First-principles data

DFT (r2SCAN) gives an O atom (bonded to 3 In and 1 Ga; 3.61 Å from the defect) at interstitial H (charge +1; as a hydroxyl; nearest metals Ga at 2.4 Å, In at 2.6 Å, Ga at 2.7 Å, Ga at 3.1 Å and Ga at 3.2 Å) in amorphous multicomponent oxide with In, Ga and Zn cations in a mole ratio of 3:2:1 (remark: not checked against measurements; a learned potential made the glass; includes a lasting rearrangement of the glass; without the cell's charged background, about 0.2 eV higher per unit of positive charge; with the core hole its sign may differ) an initial-state O 1s binding-energy shift (relative to its element's mean in the defect-free film) of 0.07 eV and an initial-state O 1s binding-energy shift (relative to the same atom without the defect) of 0.03 eV.